DFT results

r2SCAN+D3(BJ) gives trigonal W2TiS8 (space group P-3m1) (in the HfW2S8 lattice) a mean distance to the nearest neighbour of 2.203 Å and a mean distance from the Ti site to its 6 nearest neighbours of 2.431 Å.